Computed values

ZrYP2 in R-3m by HISS → density of states N(E) averaged over approximately E_F ± 0.4 eV 0.296 states/eV per atom
ordered Ta0.8Nb0.2 in I4/m, neutral vacancy on the Nb sublattice (V(Nb)), 25-atom cell by r2SCAN+SOC → density of states N(E) averaged over approximately E_F ± 0.4 eV 1.232 states/eV per atom
Hf2Zr3Ti5Zn10 in I4mm by BEEF-vdW → density of states N(E) averaged over approximately E_F ± 0.4 eV 0.661 states/eV per atom
PtYCa2Sr in P4/mmm, neutral vacancy on the Y sublattice (V(Y)), 30-atom cell by WC → density of states N(E) averaged over approximately E_F ± 0.4 eV 0.796 states/eV per atom
HfTiN in P3m1 by r2SCAN+SOC → density of states N(E) averaged over approximately E_F ± 0.4 eV 0.703 states/eV per atom
SnIn4Ag15 in P4/mmm by r2SCAN+rVV10 → density of states N(E) averaged over approximately E_F ± 0.4 eV 0.286 states/eV per atom
GaNiZr4 in I422 by HSEsol → density of states N(E) averaged over approximately E_F ± 0.4 eV 0.842 states/eV per atom
Ag2Pd2Sr7 in Imm2, neutral vacancy on the Ag sublattice (V(Ag)) (7-fold site), 33-atom cell by SOGGA → density of states N(E) averaged over approximately E_F ± 0.4 eV 0.631 states/eV per atom